DFT results

Formula; Method; Remark; C-F distance in the transition state (breaking bond) [Å]; Magnitude of the transition state's imaginary frequency (rigid slab) [cm-1]; Net Bader charge on the adsorbate in the transition state [e]; Zero-point correction to the forward barrier [eV]
*CF₂C(O)O → *CFC(O)O + *F over Rh(211); rev-vdW-DF2; -; 2.05; 206; -1.08; -0.05
*CF₃C(O)CC(CF₃)O → *CF₂C(O)CC(CF₃)O + *F over Cu(111); rev-vdW-DF2; -; 1.98; 297; -1.45; -0.07
*CH₃F → *CH₃ + *F over Mo(111); rev-vdW-DF2; -; 1.73; 518; -0.39; -0.11
*CF₂ → *CF + *F over Co(0001); rev-vdW-DF2; -; 1.79; 321; -0.74; -0.03
*CCF₂ → *CCF + *F over Ir(111); rev-vdW-DF2; -; 1.92; 284; -0.78; -0.05
dissociation of adsorbed CH₃F into CH₃* and F* on Si-terminated t-MoSi₂(112) (tetragonal); rev-vdW-DF2; a structure isn't fully relaxed; 1.82; 411; -0.40; -0.08
*CF₃C(O)O → *CF₂C(O)O + *F over Ru(0001); rev-vdW-DF2; -; 1.95; 307; -0.96; -0.08